Computed values

At the GGA-PBEsol level, a (110) slab of KCsSiH₆ (space group F4̄3m) (5.7-Å-thick slab) shows a surface energy σ of 0.16 J/m^2.
At the GGA-PBEsol level, a Ga-for-Ge substitution (site 2 of 2) in SnGe₃O₈ (space group C2) (1 of 6 replaced) shows an a-axis length of 7.119 Å, a unit-cell parameter b of 7.089 Å, a length of lattice vector c of 7.484 Å, a doped-site bond distance d_avg, averaged over the 4 nearest neighbours of 1.833 Å and a ΔV_atom/V_atom of 2.455 %.
According to HSE, a Bi-for-Si substitution in Ti₃SiO₈ (space group P2/m) (1 of 4 replaced) has a calculated largest energy gap near the Fermi level of 1.149 eV, a calculated occupied-unoccupied gap of 0.923 eV, a net spin magnetization integrated over the cell of 1 μ_B and a maximum spin magnetic moment on a single atom of 0.171 μ_B.
At the LDA level, a free-standing 2D crystal of GeO shows an EA of 3.22 eV.
According to r2SCAN+SOC, a (0001) slab of AcAt₃ (space group P6₃/m) (4.9-Å-thick slab) (remark: doubtful: it includes the strain energy of another functional's geometry) has a surface energy σ of 0.09 J/m^2.
According to HSE06+D3, a sheet of SnPtO4 (space group C2/m) (2 layers) has a calculated band-gap energy of 3.87 eV.
At the GGA-PBEsol level, TiV2Mn (space group Immm) shows an a-axis length of 2.921 Å, a unit-cell parameter b of 4.121 Å, a length of lattice vector c of 8.541 Å, a crystallographic density Dx of 6.612 g cm⁻³, a mean nearest-neighbour distance of 2.488 Å and a minimum interatomic distance of 2.476 Å.
According to GGA-PBEsol, Sn₂AuPd₈ (space group Immm) has an average volume per atom of 16.2 A^3/atom.
At the PBEsol+D3 level, a Sb-for-Se substitution (site 4 of 4) in LaSe₂ (space group Pma2) (1 of 16 replaced) (remark: doubtful) shows a net spin magnetization integrated over the cell of 0.000 μ_B and a maximum spin magnetic moment on a single atom of 0.000 μ_B.
At the r²SCAN level, a (001) slab of Zr₂MgN₃ (space group Pnma) (14.3-Å-thick slab) shows a WF of 2.45 eV.
At the r²SCAN level, a (101̄0) slab of Al₄YMg (space group P3̄m1) (9.5-Å-thick slab) shows a calculated band-gap energy of 0.00 eV.
At the HISS level, purple plague (Al₂Au) (remark: doubtful) shows a DOS within ~0.4 eV of EF of 0.292 states/eV per atom.
According to HSE, a neutral Mg-on-Sr antisite (next to 7 Zn) in Sr4MgZn3 (space group Pmm2) (32-atom cell) has a DOS within ~0.4 eV of EF of 0.711 states/eV per atom.
According to SOGGA, a neutral Pt vacancy in Pt₂MoW (space group P4/mmm) (32 atoms/cell) (remark: doubtful: the average over energy may be far from the value at the Fermi level itself, and can even change the other way) has a DOS within ~0.4 eV of EF of 0.759 states/eV per atom.
According to r²SCAN, an As-for-Sb substitution in Pd₆SiSb₂ (space group P31m) (1 of 12 replaced) has an a-axis length of 6.911 Å, a length of lattice vector c of 3.553 Å, a doped-site bond distance d_avg, averaged over the 9 nearest neighbours of 2.712 Å and a ΔV_atom/V_atom of -0.708 %.
According to SCAN+rVV10, CdSiPAs (space group Cc) (remark: doubtful: it includes the strain energy of another functional's geometry) has a formation energy of -0.20 eV per atom.